Calculated properties

DFT (PBEsol) gives the band of the torsion of OH bonded to Si (one mode per cell) at the reacting site after the step O-HfCl3* + N2H4 → O-HfCl2(NHNH2)* + HCl (earlier: HfCl4 binds at O-H and loses Cl as HCl) on α-cristobalite SiO2(101) with a single-silanol density of 4.9 nm⁻² (1.6 nm² cell) (remark: not checked against measurements; another conformer than in r2SCAN+rVV10; the product may have lower forms; rough, from few k-points) an IIR per cell (in-plane, x + y) of 77 km/mol.